DFT results

At the r²SCAN level, LaMgPd (P-62m) shows a magnetic moment per atom of 0.00 μ_B/atom.
At the r²SCAN level, He_i in half-Heusler RhHfSb (remark: in a cell of 12 atoms) shows an interstitial helium binding energy of -1.07 eV and a volume change on inserting one He atom of 2.7 Å3.